{"compound": "Ge2SiC3", "space_group": "Cm", "method": "HSE06", "computed minimum direct band gap [eV]": 2.248}